1. amorphous ternary oxide containing indium and gallium in a mole ratio of 1 to 2, O atom (bonded to 3 Ga; 2.48 Å from the defect) at interstitial H (charge +1; as a hydroxyl; nearest metals Ga at 2.3 Å, Ga at 2.4 Å, In at 2.8 Å, Ga at 3.0 Å and Ga at 3.0 Å): LAK on r2SCAN geometries (remark: such values missed their lab check; a learned potential made the glass; the sign means little, as η is near 1) NQCC C_Q for ¹⁷O 5.00 MHz
2. a 5-atom Nb cluster on a free monolayer of MoS2, with one top S in 16 missing: r2SCAN+rVV10 (remark: this method missed its lab check; reactions weren't searched for, so a lower one may exist) energy of the surface-bond-breaking configuration relative to the lowest-energy intact configuration -2.23 eV
3. single Ge adatom on the Mo(211) surface: transition-state theory on PBEsol with r2SCAN+rVV10's prefactor (remark: the same calculation in r2SCAN+rVV10 missed its lab check on barriers) surface-diffusion hop rate per path, lowest-barrier direction, 25 °C 34000 s⁻¹, surface-diffusion hop rate per path, lowest-barrier direction, 100 °C 1.3e+06 s⁻¹, surface-diffusion hop rate per path, lowest-barrier direction, 250 °C 8.4e+07 s⁻¹, surface-diffusion hop rate per path, lowest-barrier direction, 400 °C 8.4e+08 s⁻¹
4. rearranged hexagonal La2O3(0001) surface, hydroxylated with OH groups, with 7.5 Br/nm² substituted one-for-one for OH, in-plane supercell area: 1.20 nm2: HSE06//r2SCAN+rVV10 (remark: a rebuilt layer, which a real surface needn't reach) E_CBM − E_vac for the slab's top half -2.38 eV
5. an Al vacancy near the interface of pseudomorphic Al0.25Ga0.75N on GaN(0001), 1.6 Å into the Al0.25Ga0.75N from interface 1, the Ga face, (0001), of GaN against Al0.25Ga0.75N, at a site bonded to 4 N: DFT-HSE06 (remark: one site in one model; this method missed its lab check) E(-1/-2) − EV, with EV of Al0.25Ga0.75N 1.99 eV, trap depth below the Al0.25Ga0.75N conduction band edge, -1/-2 transition 1.73 eV, E(-2/-3) − EV, with EV of GaN 2.12 eV, trap depth below the GaN conduction band edge, -2/-3 transition 1.09 eV, E(-2/-3) − EV, with EV of Al0.25Ga0.75N 2.32 eV, trap depth below the Al0.25Ga0.75N conduction band edge, -2/-3 transition 1.39 eV
6. gaseous Co(acac)(CO)⁻, doublet, anion of: (acetylacetonato)(carbonyl)cobalt: ωB97X-D3(BJ) zero-point vibrational energy 3.252 eV
7. amorphous In-Ga-Zn oxide (In:Ga:Zn = 1:2:1), Ga atom (neighbours O at 1.90, 1.91, 1.94 and 2.12 Å; H at 1.58 Å; nearest metal Zn at 2.90 Å; 1.58 Å from the defect) at an O vacancy with one H 3.5 Å away (charge -1; as H on metal; the missing O was bonded to 1 In and 2 Ga; the metals nearest to the vacant site are In at 1.5 Å, Ga at 1.7 Å, In at 2.6 Å, Ga at 2.9 Å and Ga at 3.2 Å): r2SCAN ΔSCF (remark: not checked against measurements; a learned potential made the glass; metals trap two of the electrons, and in HSE06 such forms are almost never as stable as charge +1; without the cell's charged background, about 0.2 eV higher per unit of positive charge) gallium 2p core-level binding energy minus its mean value in the film without defects -0.77 eV
8. parallel GaSe bilayer along the AbbA BccB → AbbA CaaC sliding path, under +2% biaxial strain, stacking listed bottom to top, anions in uppercase: DFT (LDA) (remark: not checked against measurements) 2D elastic stiffness c11 (single layer) 69.6 N/m, 2D elastic stiffness c12 (single layer) 13.8 N/m
9. reaction Hf(NH2)Cp2* → HfCp2* + NH2* on Hf/N-terminated HfN(100): harmonic transition-state theory on optB88-vdW//rev-vdW-DF2 (remark: the same calculation in rev-vdW-DF2 missed its lab check on barriers) log10 of the forward rate coefficient in s⁻¹ at 200 °C -0.2, log10 of the forward rate coefficient in s⁻¹ at 300 °C 2.1, log10 of the forward rate coefficient in s⁻¹ at 400 °C 3.7, log10(k_rev/s⁻¹) at 300 °C, per site at unit coverages 7.8
10. interstitial O in amorphous In-Ga-Zn oxide (In:Ga:Zn = 2:3:1), at a site where it rests at charge 0 as a peroxide ion, with O bonded to Ga at 1.97 Å, In at 2.33 Å, In at 2.57 Å, and O bonded to In at 2.28 Å, In at 2.43 Å: HISS (remark: a learned potential made the glass; not checked against measurements, and a related check on crystals missed; a single hole may be bound too weakly; one site in one model) effective U parameter (correlation energy) -0.25 eV
11. zincblende SiGe, O–P complex (O_i–P_Ge), an ordered alloy, charge +1, Cs symmetry, local vibrational mode: the 3rd highest of 7, mainly a stretch of Si-P: PBEsol at r2SCAN's lattice harmonic frequency calculated in the 64-atom host supercell with one k-point 447 cm-1
12. bulk crystalline NiF2 in P42/mnm, etch reaction NiF2(s) + TMEDA(g) → NiF2(TMEDA)(g) (TMEDA = tetramethylethylenediamine): rev-vdW-DF2//r2SCAN+rVV10 (remark: only r2SCAN+rVV10 has a lab check's verdict; another spin state is close in energy) total reaction energy per atom removed 0.60 eV